First-principles data

orthorhombic ordered CaZn2Al0.5Ga1.5 (C222); PET-OMat-S (machine-learned potential) (remark: without LO-TO splitting); maximum zone-center phonon frequency (no LO-TO splitting) 250 cm-1